First-principles data

crystal	space group	case	functional	remark	result
In6BAs7	R3m	-	PET-MAD-S 1.6 (machine-learned potential)	-	elastic constant C44 24.68 GPa; Poisson's ratio (Hill average) 0.320; Vickers hardness (empirical estimate) 3.608 GPa; longitudinal speed of sound in a polycrystal 4.049 km/s; transverse speed of sound in a polycrystal 2.083 km/s; elastic Debye temperature 233.3 K
Cr2V	I4/mmm	-	PBEsol	-	bulk modulus 257 GPa
Ba2Ac2O4IBr	Amm2	-	r²SCAN	-	volume 27 Å³ per atom
Pt3HfS8	P-3m1	-	r²SCAN+D3(BJ)	without LO-TO splitting	highest zone-center phonon 345 cm⁻¹
InB4N5	Imm2	-	PBEsol	-	volume 7 Å³ per atom
Y2O2Te	I4/mmm	+1.6% axial strain along [100] at fixed cross-section	LDA	-	energy relative to the unstrained cell 2.770 meV/atom; uniaxial stress, positive in tension 3.202 GPa
ZnN6	P21/c	-	PET-MAD-S 1.6+D3(BJ) (machine-learned potential)	-	volume 14 Å³ per atom
B2NP	R3m	+1.5% biaxial strain parallel to (0001)	PBEsol	-	calculated band gap 0.3 eV
Au2RuY3	P4/mmm	-	PBEsol	-	phonon-limited resistivity at 300 K 19 μΩ cm
W2Mo2S7Se	P3m1	-0.75% biaxial strain in the (0001) plane	PET-OMAD-S+D3(BJ) (machine-learned potential)	-	volume 16 Å³ per atom
Ga3AgRh2	P4/mmm	-	r²SCAN	-	formation energy -0.4 eV per atom
B2 ZnSc	Pm-3m	-	r²SCAN+SOC	-	density of states within about 0.2 eV of the Fermi level 0.766 states/eV per atom
Mg2AlGa3O8	Cm	-	WC	-	electron effective mass 0.29 electron masses
HfZnMgO4	Imma	-	r²SCAN	-	calculated band gap 3.9 eV
AlB4N5	I-4	+1.5% biaxial strain parallel to (001)	PBEsol	-	volume 7 Å³ per atom
Ni7Ru	Fm-3m	-	HSE06	-	formation energy 0.0 eV per atom
Ga2S2Te	I4_1md	-	WC	-	volume 25 Å³ per atom
HfTe	I4_1md	-	rev-vdW-DF2	without LO-TO splitting	highest zone-center phonon 176 cm⁻¹
ScTiB4	Immm	-	PBEsol	-	bulk modulus 230 GPa
RbAg2YCl6	R-3	-	r²SCAN	doubtful	hole mass (harmonic mean over directions) 3.563 m_e
AlGaCu2OSe3	P1	-	r²SCAN+D3(BJ)-ATM	-	electron effective mass 0.15 electron masses
SrO2	Cmcm	+2.25% axial strain along [001] at fixed cross-section	PBEsol	-	energy relative to the unstrained cell 4.162 meV/atom; uniaxial stress, positive in tension 3.343 GPa
ordered In0.5Ga0.5P0.5As0.5	Pmm2	under uniaxial strain of -2.4% in the [001] direction	PBEsol on HSE06 bands+SOC	-	electron mobility at 300 K (mean over directions) 4094 cm²/(V s); electron mobility at 300 K (along the stress) 4318 cm²/(V s); electron mobility at 300 K (across the stress, on average) 3982 cm²/(V s); hole mobility at 300 K (mean over directions) 357.1 cm²/(V s); hole mobility at 300 K (along the stress) 268.9 cm²/(V s); hole mobility at 300 K (across the stress, on average) 401.2 cm²/(V s)
Zn2CoZr3	P4/mmm	-	HSEsol	not the ground state; doubtful	volume 17 Å³ per atom
Ag3BaSi	I4mm	-	r²SCAN	without LO-TO splitting	highest zone-center phonon 264 cm⁻¹
Ga2RhRu	P4/mmm	-	PBEsol	-	formation energy -0.6 eV per atom
Al3Ru2Ti	P4/mmm	-	PET-OMat-S (machine-learned potential)	-	bulk modulus 143 GPa
Y3HfAl8	P3m1	-	r²SCAN	-	volume 19 Å³ per atom
Sr2SiO4	Fddd	-	r²SCAN+D3(BJ)-ATM	-	electron effective mass 0.43 electron masses
VNb3C2N2	R-3m	-	PBEsol	-	volume 10 Å³ per atom
TiGeTe	P4/nmm	in the HfGeTe lattice	PBEsol	-	density of states within about 0.2 eV of the Fermi level 0.429 states/eV per atom
Ga2RhAl3	Immm	-	r²SCAN	-	density 5.619 g/cm³; mean distance to the nearest neighbour 2.571 Å; lattice constant a 2.844 Å; lattice constant b 4.212 Å; lattice constant c 15.95 Å; mean distance from the Al site to its first shell of neighbours 3.044 Å